First-principles data

Formula; Space group; Case; Method; Remark; EA [eV]
Ba4SbI5; C2/m; (100) surface, 10.1 Å film; DFT (r2SCAN); -; 2.45
orthorhombic In5As4Sb(100); Imm2, orthorhombic; 8.7 Å film; DFT (PBEsol); -; 4.02
monoclinic TeSe2; C2, monoclinic; two-dimensional (2D) nanosheet, 2 layers; SCAN+rVV10; -; 4.01
ZrTiSnS6; R3; sheet, 1 layer; DFT (LDA); doubtful; 6.25
monoclinic SrCa5S6(010); C2/m, monoclinic; 18.1 Å film; hybrid DFT (HSE06); -; 2.12
orthorhombic RbBeF3(001); P2_12_12_1, orthorhombic; 6.3 Å film; HSEsol; -; 0.56
orthorhombic ZnInNO(010); Pmc2_1, orthorhombic; 11.6 Å film; DFT (PBEsol); -; 5.24
tetragonal MgAg2GeTe4(100); I-42m, tetragonal; 15.8 Å film; hybrid DFT (HSE06); -; 5.26
monoclinic Sn4PtS9Se; Cm, monoclinic; two-dimensional (2D) nanosheet, 2 layers; r2SCAN+D3(BJ)+SOC; doubtful; 5.04
rhombohedral KBiSeTe(11-20); R3m, rhombohedral; 4.4 Å film; r2SCAN+D4; -; 2.55
rhombohedral InNbO3; R-3, rhombohedral; two-dimensional (2D) nanosheet, 2 layers; DFT (LDA); -; 3.40
AgNiO2; -; (001) film, about 7 Å thick (on the ordered crystal's own axes); hybrid DFT (HSE06); doubtful; 4.77
ZrS2; P21/m; (100) surface, 4.8 Å film; DFT (r2SCAN); -; 4.97
Mn2GeI6; -; two-dimensional (2D) nanosheet; DFT (r2SCAN); -; 3.47
Li2O (lithium oxide); -; slab model of the (311) surface, about 14 Å thick, with Ag for the outermost Li; TM; -; 3.68
Ge3N4 (germanium nitride); -; slab model of the (0001) surface, about 8 Å thick; DFT (r2SCAN); -; 5.11
monoclinic CsRbSb2S4(100); C2, monoclinic; 11.8 Å film; HSEsol; -; 2.63
orthorhombic Sc3GaAlN5(010); Imm2, orthorhombic; 4.4 Å film; vdW-DF-cx; -; 2.69
monoclinic K2Na2ThO4(001); C2/m, monoclinic; 14.2 Å film; DFT (PBEsol); -; 0.97
monoclinic K2OsBr6 (potassium hexabromoosmate); C2/m, monoclinic; (001) slab, 11.9 Å film; hybrid DFT (HSE06); -; 4.64
monoclinic Mg2ZrO4(010); C2/m, monoclinic; 6.6 Å film; DFT (r2SCAN); -; 1.77
Mg5SSe4; Immm; (010) surface, 10.8 Å film; DFT (r2SCAN); -; 2.80
hexagonal SnSSe; P6_3mc, hexagonal; two-dimensional (2D) nanosheet, 4 layers; PBE0@PBE; doubtful; 5.67
rhombohedral SrTiF6 (strontium hexafluorotitanate); R-3m, rhombohedral; (11-20) slab, 14.3 Å film; HISS; -; 4.05